Calculated properties

Compound; Symmetry; Method; N(EF) [per eV per atom]
Co5InGa4; P4/mmm; r2SCAN meta-GGA; 0.26
A15 Nb3Pb; No. 223; r2SCAN meta-GGA; 1.49